Within HSE06+SOC, Ti2FeNiSb2 in R3m is found to have a σaa/τ at zero doping and T = 900 K of 0.0023 ×10¹⁸ per Ω m s and an undoped conductivity σ along lattice vector c divided by scattering time τ at 900 K of 0.0031 ×10¹⁸ per Ω m s.
Na2Se2 in P63/mmc was studied in HSE06+SOC, where its σaa/τ at zero doping and T = 600 K equals 1.2e-05 ×10¹⁸ per Ω m s and its undoped conductivity σ along lattice vector c divided by scattering time τ at 600 K equals 2.2e-05 ×10¹⁸ per Ω m s.
tetragonal AgBaFTe in P4/nmm was studied in r²SCAN+SOC, where its intrinsic electrical conductivity divided by the relaxation time at 900 K equals 2.6e-05 ×10¹⁸ per Ω m s.
Within r²SCAN+SOC, monoclinic AuCl4Cs in C2/c is found to have a σ/τ (undoped, best-conducting axis, 900 K) of 0.00011 ×10¹⁸ per Ω m s.
CdAl4P4Se in R3m was studied in HSE06+SOC, where its intrinsic electrical conductivity divided by the relaxation time at 900 K equals 1e-05 ×10¹⁸ per Ω m s.
orthorhombic BiGaS3 in Ama2 was studied in HSE06+SOC, where its intrinsic electrical conductivity divided by the relaxation time at 900 K equals 3.7e-05 ×10¹⁸ per Ω m s.
trigonal MoSSe in P-3m1 was studied in HSE06+SOC, where its undoped conductivity σ along lattice vector c divided by scattering time τ at 600 K equals 2.1e-05 ×10¹⁸ per Ω m s.
orthorhombic ordered Sn0.5Ge0.5Te in Pnma was studied in r²SCAN+SOC (remark: The undoped crystal's own electrons and holes change the coefficient by 10 μV/K or more up to 10¹⁸ per cm³ at 300 K, up to 10¹⁹ at 600 K and up to 10²⁰ at 900 K, and the second set's often at heavier doping and lower temperature too. Those values, of which some even have their sign reversed, hang on the gap, and on giving electrons and holes the same relaxation time. r2SCAN usually makes a gap too narrow. HSE06 gives these bands a gap of 0.47 eV), where its σaa/τ at zero doping and T = 300 K equals 0.016 ×10¹⁸ per Ω m s, its σaa/τ at zero doping and T = 600 K equals 0.38 ×10¹⁸ per Ω m s and its σaa/τ at zero doping and T = 900 K equals 1.3 ×10¹⁸ per Ω m s.
Within HSE06+SOC, tetragonal Ag4O5Te in I4/m is found to have an intrinsic electrical conductivity divided by the relaxation time at 600 K of 0.0027 ×10¹⁸ per Ω m s and an intrinsic electrical conductivity divided by the relaxation time at 900 K of 0.080 ×10¹⁸ per Ω m s.
HfTe5 in Cmcm was studied in r²SCAN+SOC (remark: The undoped crystal's own electrons and holes change the coefficient by 10 μV/K or more up to 10¹⁹ per cm³ at 300 K, up to 10²⁰ at 600 K and up to 10²⁰ at 900 K, and the second set's often at heavier doping and lower temperature too. Those values, of which some even have their sign reversed, hang on the overlap, and on giving electrons and holes the same relaxation time. r2SCAN can close a real gap. HSE06 gives these bands a gap of 0.06 eV), where its undoped conductivity σ along lattice vector c divided by scattering time τ at 900 K equals 29 ×10¹⁸ per Ω m s.
orthorhombic Cu2GeHgS2Te2 in Fmm2 was studied in HSE06+SOC, where its intrinsic electrical conductivity divided by the relaxation time at room temperature equals 0.00040 ×10¹⁸ per Ω m s, its intrinsic electrical conductivity divided by the relaxation time at 600 K equals 0.062 ×10¹⁸ per Ω m s and its intrinsic electrical conductivity divided by the relaxation time at 900 K equals 0.48 ×10¹⁸ per Ω m s.
Within r²SCAN+SOC, SrZnSb2 in Pnma (remark: The undoped crystal's own electrons and holes change the coefficient by 10 μV/K or more up to 10²⁰ per cm³ at 300 K, up to 10²⁰ at 600 K and up to 10²¹ at 900 K, and the second set's often at heavier doping and lower temperature too. Those values, of which some even have their sign reversed, hang on the overlap, and on giving electrons and holes the same relaxation time. r2SCAN can close a real gap) is found to have a σaa/τ at zero doping and T = 300 K of 6.6 ×10¹⁸ per Ω m s, a σaa/τ at zero doping and T = 600 K of 8.9 ×10¹⁸ per Ω m s, a σaa/τ at zero doping and T = 900 K of 10 ×10¹⁸ per Ω m s, an intrinsic b-axis conductivity normalised by the relaxation time τ at room temperature of 8.6 ×10¹⁸ per Ω m s, an intrinsic b-axis conductivity normalised by the relaxation time τ at 600 K of 20 ×10¹⁸ per Ω m s and an intrinsic b-axis conductivity normalised by the relaxation time τ at 900 K of 41 ×10¹⁸ per Ω m s.
α-FeP4 in P21/c was studied in r²SCAN+SOC (remark: The undoped crystal's own electrons and holes change the coefficient by 10 μV/K or more up to 10¹⁸ per cm³ at 900 K, and the second set's often at heavier doping and lower temperature too. Those values hang on the gap, and on giving electrons and holes the same relaxation time. r2SCAN usually makes a gap too narrow), where its σ/τ (undoped, best-conducting axis, 600 K) equals 7.8e-05 ×10¹⁸ per Ω m s, its undoped electrical conductivity normalised by relaxation time τ (second principal axis, 600 K) equals 7.1e-05 ×10¹⁸ per Ω m s and its undoped electrical conductivity normalised by relaxation time τ (second principal axis, 900 K) equals 0.0064 ×10¹⁸ per Ω m s.
Within r²SCAN+SOC, tetragonal BCaN3Sr2 in P4/mmm is found to have an intrinsic electrical conductivity divided by the relaxation time at 600 K of 4.7e-05 ×10¹⁸ per Ω m s.
monoclinic Ba6SeTe5 in C2/m was studied in HSE06+SOC, where its σ/τ (undoped, best-conducting axis, 900 K) equals 2.5e-05 ×10¹⁸ per Ω m s, its undoped electrical conductivity normalised by relaxation time τ (second principal axis, 900 K) equals 2.5e-05 ×10¹⁸ per Ω m s and its σ3/τ (undoped, 900 K) equals 2.4e-05 ×10¹⁸ per Ω m s.
tetragonal O6Sb2Zn in P42/mnm was studied in r²SCAN+SOC, where its σaa/τ at zero doping and T = 900 K equals 0.00053 ×10¹⁸ per Ω m s and its undoped conductivity σ along lattice vector c divided by scattering time τ at 900 K equals 0.00054 ×10¹⁸ per Ω m s.